Compound, Space group, Case, Method, Remark, Result
La4ZrPb3O4, I4mm, -, LDA, -, calculated band gap 0.00 eV
CdInNO, Pmc21, same cell size and shape as ZnInNO, PBEsol+U+D4, -, min. optical phonon freq. at Γ (imag. as negative) 18.71 1/cm
CoAg5, Cmmm, -, PBEsol, not the ground state, incompressibility 126 GPa
TaPd2Cu, I4/mmm, -, r2SCAN, -, calculated density 13.08 g/cm^3; nearest-neighbor distance averaged over all atoms 2.734 Å; lattice parameter a 3.866 Å; length of lattice vector c 7.768 Å; mean distance d_avg of the 12 nearest atoms from the Ta site 2.738 Å
BeTe, F-43m, -1% uniaxial strain along [001], PBEsol, -, "E_strain 0.541 meV per atom; σ (uniaxial, tension positive) -0.757 GPa"
TaTi2SiC4, P3m1, "uniaxial strain ∥ [0001]: -2.4%, transverse dimensions constant", PBEsol, -, min. optical phonon freq. at Γ (imag. as negative) 77.31 1/cm
CuInGeS4, I-4, "+3% equibiaxial strain in (100), other strain components zero", PBEsol, doubtful, mean electronic dielectric constant ε_∞ 7.915; long-wavelength index of refraction (isotropic average) 2.813
HgZn3SeTe3, R3m, at 3 GPa, r2SCAN, -, min. optical phonon freq. at Γ (imag. as negative) 16.81 1/cm
Ag2HfZn3, P4/mmm, -, PET-MAD-S 1.6 (machine-learned potential), doubtful: it relaxed to a cell whose proportions differ from the given one's by over 8%; without LO-TO splitting, top zone-centre optical mode 183 1/cm
α-Sn, Fd-3m, +4.5% shear strain between [110] and [001], r2SCAN, -, average DOS within approximately ±0.2 eV of the Fermi level 0.047 states/eV per atom; E_strain 6.811 meV per atom; τ_shear 1.358 GPa
PbMgZn2Se2Te2, Cm, same cell size and shape as PbZn2CdSe2Te2, B1WC, -, calculated lowest direct bandgap 2.261 eV
Cd5Sn3Se8, R-3m, (0001) plane strained biaxially by -3%, PBEsol, -, average DOS within approximately ±0.4 eV of the Fermi level 0.161 states/eV per atom; E_strain 12.68 meV per atom; average of the two in-plane principal stresses (tension taken as positive) -2.908 GPa